{"compound": "tetragonal AuFe", "space_group": "P4/nmm, no. 129", "system": "(110) facet", "method": "r²SCAN", "E_vac − E_F [eV]": 4.69}
{"compound": "SrEr2Se4", "space_group": "Pnma", "method": "HSE06", "remark": "4f levels left out", "calculated band gap [eV]": 2.16}
{"compound": "cubic Ga6Pd7Na4", "space_group": "Im-3m, no. 229", "method": "r²SCAN", "calculated band gap [eV]": 0.00}
{"compound": "TmPt9Sb2", "space_group": "P-3m1", "method": "r²SCAN", "mass per unit volume [g/cm3]": 18.03, "formation energy ΔE_cp relative to the most competing phases [meV per atom]": 98, "DOS(E_F) [per eV per atom]": 0.32}
{"compound": "K2LiAgP2O7", "space_group": "C2221", "method": "r²SCAN", "formation energy from the elements [eV atom⁻¹]": -2.21}
{"compound": "hexagonal Mo2InO4", "space_group": "P-6m2, no. 187", "method": "r²SCAN", "net magnetization [μB per atom]": 0.00}
{"compound": "tetragonal InBN2", "space_group": "I-42d, no. 122", "method": "r²SCAN", "K_0 [GPa]": 231}
{"compound": "hexagonal V2Ge2C", "space_group": "P63/mmc, no. 194", "method": "r²SCAN", "mass per unit volume [g/cm3]": 6.56, "formation energy ΔE_cp relative to the most competing phases [meV per atom]": 75, "atomization energy per atom [eV atom⁻¹]": 5.30, "DOS(E_F) [per eV per atom]": 0.61}
{"compound": "monoclinic Li2H4TeO6", "space_group": "C2/m, no. 12", "method": "optB88-vdW", "formation energy from the elements [eV atom⁻¹]": -1.40}
{"compound": "cubic HgLi2Cl4", "space_group": "Fd-3m, no. 227", "method": "r²SCAN", "average volume per atom [Å³/atom]": 21.9}
{"compound": "tetragonal Ag2Sr2O5", "space_group": "P42/m, no. 84", "method": "r²SCAN", "remark": "the magnetic order is undecided", "net magnetization [μB per atom]": 0.05}
{"compound": "tetragonal TaLiTeO6", "space_group": "P42nm, no. 102", "system": "(110) facet", "method": "r²SCAN", "IP [eV]": 7.87}